DFT results

With GGA-PBEsol, we obtain for Cr substituting for Ge in chalcopyrite CdGeAs2 (space group I-42d, #122) (with 12.5% chromium) a total spin magnetic moment of the cell of 2 μB and a max. atomic spin moment m_s of 2.191 μB. Calculations on BaMgCu2Si2 (space group P-3m1) with PET-OMAD-S (machine-learned potential) yield an elastic stiffness constant C44 of 36.58 GPa and a polycrystalline Poisson's ratio ν (Hill average) of 0.234. Calculations on RhTeBr (space group C2/m, #12) with r²SCAN+D3(BJ)-ATM yield an E_form of -0.64 eV per atom. Calculations on a neutral C vacancy (site 3 of 3) in NbSi4C5 (space group I-4m2, #119) (50-atom supercell, referenced to the pure elements) with r²SCAN yield an E_f of 0.36 eV. Calculations on CoAg3Cu2(100) surface (space group C2/m, #12) (film thickness 16.4 Å) with HSE12 (remark: doubtful) yield a work function of 4.16 eV. With HSE, we obtain for Sc4Ni5Zn (space group P4/mmm, #123) (remark: doubtful: it includes the strain energy of another functional's geometry) an E_form of -0.45 eV per atom. Calculations on Sb substituting for Te (site 4 of 4) in MgCd2SeTe2 (space group P3m1, #156) (sublattice concentration 1/12) with r²SCAN yield an a-axis length of 4.490 angstrom, a c-axis lattice parameter of 22.19 angstrom, a mean dopant–neighbour distance over the 4 closest atoms of 2.760 angstrom and a ΔV/V (per-atom volumes) of -0.215 %. Calculations on ordered MgSe0.2S0.6Te0.2 (space group Cm, #8) with r²SCAN yield an E_form of -1.44 eV per atom. With r²SCAN, we obtain for the (100) surface of UBN (space group Cmcm) (3.5 Å film) an average nearest-neighbor distance ⟨d_NN⟩ of 1.769 angstrom, a slab thickness d between the centres of the outermost atoms of 1.682 angstrom and a shortest nearest-neighbor distance of 1.528 angstrom. With LDA, we obtain for BaSbAsO6(11-20) surface (space group P312, #149) (film thickness 10.3 Å) an electron affinity χ of 4.43 eV. With HSE12, we obtain for Nb8Sn (space group I4/mmm, #139) a density of states within about 0.2 eV of the Fermi energy of 0.779 states/eV per atom. Calculations on a neutral Ti vacancy (site 4 of 4) in Ti4TaRu3Al2 (space group P4mm) (40-atom cell) with r²SCAN+rVV10 yield a density of states within about 0.4 eV of the Fermi energy of 0.749 states/eV per atom. Calculations on a neutral W vacancy (next to 2 Mo, 1 Nb and 5 W) in NbW5Mo2 (space group C2/m, #12) (supercell of 24 atoms) with r²SCAN+SOC yield a density of states within about 0.4 eV of the Fermi energy of 0.533 states/eV per atom. With LDA, we obtain for Zr2Pt2GaBi(110) surface (space group I-42d, #122) (film thickness 8.9 Å) (remark: doubtful: it includes the strain energy of another functional's geometry) a surface energy per unit area of 1.78 J m-2. Calculations on Ba2TeH2 (space group I4/mmm, #139) with LDA yield an electron band mass of 0.40 m₀. Calculations on Ga substituting for Al (5-fold site) in BaAuAl6 (space group P4/mmm) (1 in 24) with HSE yield a density of states within about 0.4 eV of the Fermi energy of 0.216 states/eV per atom.